First-principles data

r2SCAN+rVV10 gives CaSnS₃ [P2₁/c] a calculated direct gap Eg,dir with spin-orbit coupling included of 1.83 eV. Experimentally, CaSnS3 (orthorhombic, Pnma) has a band gap of 1.72 eV (film).
r2SCAN+rVV10 predicts that WMoSeS3 [P-6m2] has a calculated direct gap Eg,dir with spin-orbit coupling included of 0.88 eV.
DFT (r2SCAN) gives PbY₂O₄ [Fd-3m] a calculated direct gap Eg,dir with spin-orbit coupling included of 3.07 eV.
r2SCAN+rVV10 predicts that CsNaBi [P-1] has a calculated direct gap Eg,dir with spin-orbit coupling included of 0.29 eV.
r2SCAN+rVV10 gives K5AuSb2 [R-3m] a calculated direct gap Eg,dir with spin-orbit coupling included of 1.43 eV.
r2SCAN+rVV10 gives Rb₂SiTeSe₂ [C2/m] a calculated direct gap Eg,dir with spin-orbit coupling included of 1.98 eV.
r2SCAN+rVV10 gives Cs₂ThTe₃ [C2/m] a calculated direct gap Eg,dir with spin-orbit coupling included of 2.29 eV.
r2SCAN+rVV10 predicts that SrCuSbSe₃ [P2₁/m] has a calculated direct gap Eg,dir with spin-orbit coupling included of 0.72 eV.
r2SCAN+rVV10 predicts that Li₂Sn(BO₃)₂ [P-3] has a calculated direct gap Eg,dir with spin-orbit coupling included of 4.92 eV.
r2SCAN+rVV10 gives Mg₂In₂Te₅ [P-3m1] a calculated direct gap Eg,dir with spin-orbit coupling included of 0.63 eV.
r2SCAN+rVV10 predicts that PaIBr6 [C2/m] has a calculated direct gap Eg,dir with spin-orbit coupling included of 1.53 eV.
r2SCAN+rVV10 predicts that RbBiHgI₆ [P312] has a calculated direct gap Eg,dir with spin-orbit coupling included of 1.83 eV.
DFT (r2SCAN) predicts that CaMg₂TeO₆ [R3] has a calculated direct gap Eg,dir with spin-orbit coupling included of 4.16 eV.
r2SCAN+rVV10 predicts that SnF₄ (tin tetrafluoride) [P2₁/c] has a calculated direct gap Eg,dir with spin-orbit coupling included of 4.50 eV.
r2SCAN+rVV10 gives Sr₃Se₂I₂ [C2/m] a calculated direct gap Eg,dir with spin-orbit coupling included of 3.28 eV.
r2SCAN+rVV10 gives Rb₂Zn₂Te₂S [C2/m] a calculated direct gap Eg,dir with spin-orbit coupling included of 2.07 eV.
r2SCAN+rVV10 predicts that K₃Tl₃CaI₈ [R-3m] has a calculated direct gap Eg,dir with spin-orbit coupling included of 3.13 eV.
DFT (r2SCAN) predicts that CsHgAlF₆ [Imma] has a calculated direct gap Eg,dir with spin-orbit coupling included of 3.11 eV.
r2SCAN+rVV10 predicts that Cs₃Pb₂Cl₄F₃ [Imm2] has a calculated direct gap Eg,dir with spin-orbit coupling included of 2.60 eV.
r2SCAN+rVV10 predicts that Cs2Ga2TeS3 [Cm] has a calculated direct gap Eg,dir with spin-orbit coupling included of 2.95 eV.
r2SCAN+rVV10 predicts that Rb4AgAuSb2 [C2/m] has a calculated direct gap Eg,dir with spin-orbit coupling included of 1.36 eV.
r2SCAN+rVV10 gives CsHg₂InI₄ [P1] a calculated direct gap Eg,dir with spin-orbit coupling included of 2.55 eV.
r2SCAN+rVV10 gives HgGeI₂ [R3m] a calculated direct gap Eg,dir with spin-orbit coupling included of 1.87 eV.
DFT (r2SCAN) predicts that LiUNbO₆ [P2₁/c] has a calculated direct gap Eg,dir with spin-orbit coupling included of 1.96 eV.